DFT results

With r2SCAN, we obtain for Ta3Au2 (I4/mmm) a mean Ta Bader volume of 16.2 Å³ and a mean Au Bader volume of 19.5 Å³. Calculations on SSeTeY₂ (C2/m) with r²SCAN+rVV10 yield a mean Y Bader volume of 16.0 Å³, a mean Te Bader volume of 48.4 Å³, a mean Se Bader volume of 31.5 Å³ and a mean S Bader volume of 32.0 Å³. With r²SCAN+rVV10, we obtain for Ti2TaSe6 (P-31m) a mean Ti Bader volume of 9.6 Å³, a mean Ta Bader volume of 13.2 Å³ and a mean Se Bader volume of 27.8 Å³. Calculations on LaIr12B6 (R-3m) with r2SCAN yield a mean La Bader volume of 20.3 Å³, a mean Ir Bader volume of 15.6 Å³ and a mean B Bader volume of 6.5 Å³.